Within r2SCAN+rVV10, monoclinic strontium lanthanum aluminum antimonide (Sr₂LaAl₂Sb₄) in #12 is found to have an imaginary part of the interband dielectric function at 3 eV of 15 and an imaginary part of the interband dielectric function at 5 eV of 9.5.
Within r²SCAN, Y8Ge5As in I-4 is found to have an elastic shear modulus of 42.6 GPa, an E-modulus of 107 GPa, a Poisson coefficient of 0.25, a crystal density of 5.56 g/cm³, a bulk modulus (K) of 72.5 GPa and an elastic anisotropy (universal index) of 0.22.
Within r²SCAN, orthorhombic Sc₃SiN in #63 is found to have a compression modulus of 115 GPa.
tetragonal intermetallic Mn₂NbAl in #123 was studied in r²SCAN, where its unscreened intraband plasma energy equals 4.23 eV, its lowest unscreened intraband plasma energy over electric-field directions equals 3.79 eV, its energy of the lowest plasmon mode equals 18.29 eV, its solar energy absorption of an opaque layer equals 46 %, its visible light transmittance of a 10 nm film equals 24 % and its width of the photon-energy range with hyperbolic dispersion equals 0.00 eV.
Hf4C3N in Pm-3m was studied in r²SCAN, where its compression modulus equals 257 GPa.
monoclinic sodium cerium oxide (Na₄CeO₄) in #12 was studied in r²SCAN, where its Ce 5d orbital occupancy per atom equals 1.5, its DOS-weighted average of E − E_VBM over occupied Ce 5d states equals -1.94 eV, its Ce 4f orbital occupancy per atom equals 0.9, its DOS-weighted average of E − E_VBM over occupied Ce 4f states equals -0.68 eV, its O 2p orbital occupancy per atom equals 5.0 and its DOS-weighted average of E − E_VBM over occupied O 2p states equals -1.08 eV.
tetragonal intermetallic VMn₂Al₅ in #139 was studied in r²SCAN, where its closest Mn–Al contact distance equals 2.58 Å and its closest V–Al contact distance equals 2.72 Å.
Within r²SCAN, monoclinic sodium lithium gold oxide (Na₂Li₃AuO₄) in #12 is found to have an O quadrupolar coupling magnitude of 8.13 MHz and a position of the highest-frequency peak in the oxygen NQR spectrum of 2.43 MHz.
orthorhombic AuSO₄ (gold(II) sulfate) in #61 was studied in r2SCAN+rVV10, where its elastic stiffness C11 equals 37.6 GPa, its elastic stiffness C12 equals 17.0 GPa, its elastic stiffness C13 equals 19.4 GPa, its elastic stiffness C22 equals 30.4 GPa, its elastic stiffness C23 equals 20.7 GPa and its elastic stiffness C33 equals 48.5 GPa.
Within r2SCAN+rVV10, hexagonal francium niobium selenide (FrNbSe₃) in #186 is found to have an EFG tensor eigenvalue Vzz for Se of 14.3 ×10²¹ V/m² and an EFG asymmetry parameter η at the Se site of 0.55.
Within r²SCAN, V2MoGe6 in C222 is found to have a V 3d orbital occupancy per atom of 4.1, a barycentre of the filled part of the V 3d band referenced to the Fermi energy of -1.73 eV, a Mo 4d orbital occupancy per atom of 5.5, a barycentre of the filled part of the Mo 4d band referenced to the Fermi energy of -2.71 eV, a Ge 4s orbital occupancy per atom of 1.4 and a barycentre of the filled part of the Ge 4s band referenced to the Fermi energy of -8.93 eV.
tetragonal Fr₂SeCl₄ in #139 was studied in r2SCAN+rVV10, where its enthalpy of formation equals -1.50 eV per atom.